1. ZrSnHf2Si2O12 in C2, -1% uniaxial strain along [010]: PBE (remark: doubtful) hole effective mass m$_{h}$* harmonically averaged over directions 3.073 m_e
2. cubic ZrO$_{2}$ in Fm-3m: AM05 hole effective mass m$_{h}$* harmonically averaged over directions 0.700 m_e
3. SrCaO2 in P-6m2: PBEsol hole effective mass m$_{h}$* harmonically averaged over directions 0.776 m_e, shear modulus (VRH average) 52.03 GPa, E$_{Hill}$ 132.8 GPa, C$_{11}$ 172.2 GPa, C$_{12}$ 73.45 GPa
4. tetragonal VTaCu$_{6}$Se$_{8}$ in P-4m2, (001)-plane biaxial strain: +1%: PBEsol hole effective mass m$_{h}$* harmonically averaged over directions 0.585 m_e, strain energy E$_{s}$ 1.053 meV atom⁻¹, ⟨σ$_{∥}$⟩ (tension positive) 0.900 GPa
5. tetragonal Mn$_{2}$K$_{2}$RbF$_{7}$ in I4/mmm, (001)-plane biaxial strain: +1.5%: PBE (remark: not the ground state; doubtful) hole effective mass m$_{h}$* harmonically averaged over directions 1.649 m_e
6. MgZnSSe in P3m1, on the lattice of CdZnSSe: r2SCAN+rVV10 hole effective mass m$_{h}$* harmonically averaged over directions 0.454 m_e
7. monoclinic Mg$_{5}$S$_{4}$Se in Cm: WC (remark: doubtful) hole effective mass m$_{h}$* harmonically averaged over directions 0.954 m_e
8. AlPO4 in I-4: PBEsol hole effective mass m$_{h}$* harmonically averaged over directions 3.915 m_e
9. monoclinic InScY$_{6}$N$_{8}$ in C2/m, (001)-plane biaxial strain: +2%: PBEsol hole effective mass m$_{h}$* harmonically averaged over directions 0.518 m_e, strain energy E$_{s}$ 12.05 meV atom⁻¹, ⟨σ$_{∥}$⟩ (tension positive) 6.962 GPa
10. orthorhombic Ti$_{2}$HfSiO$_{8}$ in Pmmm, at p = 5 GPa: PBEsol hole effective mass m$_{h}$* harmonically averaged over directions 2.202 m_e
11. monoclinic GaIn$_{3}$Cu$_{4}$O$_{8}$ in P2/m: PBEsol (remark: doubtful) hole effective mass m$_{h}$* harmonically averaged over directions 2.732 m_e
12. trigonal Ge$_{2}$SbGaS$_{5}$ in P3m1: r2SCAN+rVV10 (remark: doubtful: the gap is so narrow that the bands may be inverted) hole effective mass m$_{h}$* harmonically averaged over directions 0.468 m_e
13. tetragonal Nb$_{2}$TaPO$_{10}$ in P4mm, using the TaNb$_{2}$VO$_{10}$ cell parameters: PBE (remark: doubtful: the gap is so narrow that the bands may be inverted) hole effective mass m$_{h}$* harmonically averaged over directions 1.565 m_e
14. Al2CS in R3m: WC hole effective mass m$_{h}$* harmonically averaged over directions 0.476 m_e
15. rhombohedral Sc$_{3}$GaCdZnO$_{8}$ in R3m: r2SCAN+D3(BJ) (remark: doubtful) hole effective mass m$_{h}$* harmonically averaged over directions 1.673 m_e
16. orthorhombic In$_{2}$SeS in Pmn2$_{1}$, (001)-plane biaxial strain: +1.6%: PBE+D3 hole effective mass m$_{h}$* harmonically averaged over directions 0.619 m_e
17. tetragonal NbZrSrKO$_{6}$ in P4$_{2}$/mmc: r2SCAN (remark: doubtful) hole effective mass m$_{h}$* harmonically averaged over directions 1.408 m_e
18. wurtzite GaN in P63mc, +2% biaxial strain in the (0001) plane: PBEsol hole effective mass m$_{h}$* harmonically averaged over directions 0.326 m_e, strain energy E$_{s}$ 11.43 meV atom⁻¹, ⟨σ$_{∥}$⟩ (tension positive) 7.887 GPa; vs expt.: unstrained GaN (wurtzite, P63mc): hole mass 0.8 m_e
19. NaYGe2O6 in P4/mmm, at 16 GPa: revPBE hole effective mass m$_{h}$* harmonically averaged over directions 1.652 m_e
20. SnSiO4 in Cmmm, +2% biaxial strain in the (001) plane: PBEsol hole effective mass m$_{h}$* harmonically averaged over directions 1.386 m_e, strain energy E$_{s}$ 9.022 meV atom⁻¹, ⟨σ$_{∥}$⟩ (tension positive) 7.443 GPa
21. tetragonal SnTiCaPbO$_{6}$ in I-4: PBE (remark: doubtful) hole effective mass m$_{h}$* harmonically averaged over directions 1.554 m_e
22. zinc-blende GaAs in F-43m, at 3 GPa: PBEsol hole effective mass m$_{h}$* harmonically averaged over directions 0.097 m_e; vs expt.: GaAs (F-43m) at ambient pressure: hole mass 0.5 m_e (298 K)
23. trigonal Zn$_{3}$S$_{2}$Se in P3m1: LDA hole effective mass m$_{h}$* harmonically averaged over directions 0.289 m_e
24. trigonal Ga$_{2}$InScS$_{6}$ in P-3m1: PBEsol hole effective mass m$_{h}$* harmonically averaged over directions 0.392 m_e
25. SnO in Cmc21, at 2 GPa: PBE+D3(BJ) hole effective mass m$_{h}$* harmonically averaged over directions 0.919 m_e
26. orthorhombic NbScPb$_{2}$O$_{6}$ in Pmm2: rev-vdW-DF2 (remark: doubtful) hole effective mass m$_{h}$* harmonically averaged over directions 0.576 m_e
27. Pb2CaI6 in P3m1, +0.75% biaxial strain in the (0001) plane: LDA hole effective mass m$_{h}$* harmonically averaged over directions 0.677 m_e, strain energy E$_{s}$ 0.382 meV atom⁻¹, ⟨σ$_{∥}$⟩ (tension positive) 0.222 GPa
28. rhombohedral HgPb$_{2}$B$_{2}$O$_{6}$ in R-3m: PBEsol (remark: doubtful) hole effective mass m$_{h}$* harmonically averaged over directions 1.970 m_e
29. hexagonal Hf$_{2}$SrPbO$_{6}$ in P-6m2: LAK (remark: doubtful) hole effective mass m$_{h}$* harmonically averaged over directions 1.637 m_e
30. hexagonal SiO$_{2}$ in P6$_{2}$22, (10-10)-plane biaxial strain: -0.75%: PBE (remark: doubtful) hole effective mass m$_{h}$* harmonically averaged over directions 2.813 m_e
31. Mg3H4O5 in P-3m1, +0.8% uniaxial strain along [1-100]: PBEsol+D3 hole effective mass m$_{h}$* harmonically averaged over directions 1.183 m_e
32. trigonal AlGaN$_{2}$ in P3m1: revPBE+D3(BJ) hole effective mass m$_{h}$* harmonically averaged over directions 0.645 m_e